[DD-PBE0 + transition-state theory with r2SCAN prefactors] hydrogen interstitial in melt-quenched amorphous InGaZnO₄ (3 K/ps), 168-atom sample no. 2 (remark: a learned potential made the glass; the activation energy is too high, to judge by measurements): log10(D [cm²/s]) (q = +1, T = 100 °C) = -18.3, log10(D [cm²/s]) (q = +1, T = 200 °C) = -14.7, log10(D [cm²/s]) (q = +1, T = 300 °C) = -12.3